Calculated properties

DFT-LDA run on SnGe₃S₂Te₂ (Pm, No. 6) (remark: doubtful) finished: electron effective mass = 0.17 m₀